Calculated properties

Calculations on the band of the O-H stretch of OH bonded to Al (2 modes per cell) at the reacting site before the step Al-O-H* + HfCl4 → Al-O-HfCl3* + HCl (earlier: AlMe3 monomer binds at O-H and loses Me as CH4, then H2O replaces the grafted group's Me with OH, releasing CH4 (twice)) on OH-terminated α-cristobalite SiO2(101) with 4.9 single Si-OH groups per nm² (cell covering 1.6 square nanometres) with PBEsol (remark: not checked against measurements) yield an integrated IR absorption intensity per cell, polarised along the surface normal of 57 km/mol.

Calculations on the band of the Ga-F stretch of F bonded to Ga and W (mixed with the Zn-O stretch of OH bonded to two Zn; one mode per cell) at the reacting site before the step O-H* + O-WF5* → (O)2WF4* + HF (earlier: WF6 binds at O-H and loses F as HF) on amorphous InGaZnO4 with 6.9 OH per nm² (1.2 nm² cell) with rev-vdW-DF2 (remark: not checked against measurements; one small patch, and a learned potential made the glass; less sure, as it couples to atoms that were held) yield an integrated IR absorption intensity per cell, polarised along the surface normal of 1.8 km/mol.

Calculations on the band of the wag of GeH2 bonded to Ge (mixed with the rock of GeH2 bonded to Ge; the lower in wavenumber of 2 such; one mode per cell) at the reacting site after the step Ge2H6(g) → Ge2H5* + H* (at the two atoms of one dimer (bare Si and bare Ge)) on clean Si(001)-2×1 (2.4 nm² cell) with rev-vdW-DF2 (remark: not checked against measurements; the product may have lower forms) yield an integrated IR absorption intensity per cell, polarised along the surface normal of 14 km/mol.

With r2SCAN+rVV10, we obtain for the band of the Si-H stretch of SiH bonded to two Cl and Ge (one mode per cell) at the reacting site after the step SiH2Cl2(g) → SiHCl2* + H* (at the two atoms of one dimer (bare Ge and bare Ge)) on clean, 2×1-reconstructed (001) face of germanium (cell covering 2.6 square nanometres) (remark: not checked against measurements; the product may have lower forms) an integrated IR absorption intensity per cell, polarised along the surface normal of 0.7 km/mol.

Calculations on the band of the O-H stretch of OH bonded to two La (one mode per cell) at the reacting site after the step O-H* + MoO2Cl2 → O-MoO2Cl* + HCl on hydroxylated hexagonal La2O3(0001), with 10.0 OH per nm² (1.2 nm² cell) with PBEsol (remark: not checked against measurements; one of several forms of this termination; the product may have lower forms) yield an integrated IR absorption intensity per cell, polarised along the surface normal of 12 km/mol.

With rev-vdW-DF2, we obtain for the band of the bend of NH bonded to Hf and Si (one mode per cell) at the reacting site after the step N-H* + N-HfCl3* → (N)2HfCl2* + HCl (earlier: HfCl4 binds at N-H and loses Cl as HCl) on NH2/NH-terminated β-Si3N4(0001) (6.0 NH2 nm⁻², 6.0 NH nm⁻²) (cell covering 1.5 square nanometres) (remark: not checked against measurements; the product may have lower forms) an integrated IR absorption intensity per cell, polarised along the surface normal of 19 km/mol.

Calculations on the band of the W-O stretch of O bonded to Mo and three W (mixed with the Mo-O stretch of O bonded to Mo and three W; the 2nd highest in wavenumber of 3 such; 2 modes per cell) at the reacting site after the step MoO2Cl* → MoO2* + Cl* (earlier: MoO2Cl2 dissociates at its bond to Cl) on clean W(110) surface (cell covering 1.1 square nanometres) with r2SCAN+rVV10 (remark: not checked against measurements; other bonds also changed, which the equation doesn't show; the product may have lower forms) yield an integrated IR absorption intensity per cell, polarised along the surface normal of 0.4 km/mol.

Calculations on the band of the bend of OH bonded to two Hf (the 2nd highest in wavenumber of 3 such; 3 modes per cell) at the reacting site after the step O-H* + O-MoO2Cl* → (O)2MoO2* + HCl (earlier: MoO2Cl2 binds at O-H and loses Cl as HCl) on hydroxylated m-HfO2(001) with 7.6 bridging OH/nm² (cell covering 1.1 square nanometres) with rev-vdW-DF2 (remark: not checked against measurements; the product may have lower forms) yield an integrated IR absorption intensity per cell, polarised along the surface normal of 33 km/mol.

Calculations on the band of the C-O stretch of O bonded to C and Ru (the higher in wavenumber of 2 such; one mode per cell) at the reacting site after the step W(CO)6 → W(CO)5* + CO* on bare Ru(0001) (1.0 nm² cell) with PBEsol (remark: not checked against measurements; the product may have lower forms) yield an integrated IR absorption intensity per cell, polarised along the surface normal of 1.4 km/mol.

Calculations on the band of the Al-N stretch of NH bonded to Al and Hf (one mode per cell) at the reacting site after the step N-H* + Hf(NMe2)4 → N-Hf(NMe2)3* + HNMe2 on AlN(10-10) passivated with one NH2 group on every outermost Al and one H atom on every outermost N (cell covering 0.9 square nanometres) with rev-vdW-DF2 (remark: not checked against measurements; the product may have lower forms) yield an integrated IR absorption intensity per cell, polarised along the surface normal of 54 km/mol.

Calculations on the band of the up-and-down vibration of H bonded to three Mo (mixed with the in-plane vibration of H bonded to three Mo; 2 modes per cell) at the reacting site after the step H2 → H* + H* (H2 dissociates at a bond to H) on clean Mo(110) surface (cell covering 1.1 square nanometres) with PBEsol (remark: not checked against measurements; the product may have lower forms) yield an integrated IR absorption intensity per cell, polarised along the surface normal of 0.7 km/mol.